Computed values

[PBEsol on HSE06 geometries] hafnium dioxide [Pca21], pair made of F on the O site and Sr on the Hf site, charge 0, spin 1/2, on the O site with 3 Hf at a mean 2.10 Å, about C1 symmetry, nucleus: Hf with 7 O at 2.01 to 2.33 Å, 2.08 Å from the atom with the most spin (remark: this charge is never the stable one; the electron may be partly the host's own; the isotropic part lacks core polarization): ¹⁷⁷Hf Fermi contact hyperfine interaction = -17.0 MHz, ¹⁷⁷Hf anisotropic hyperfine parameter b (A∥ = a + 2b) = -0.73 MHz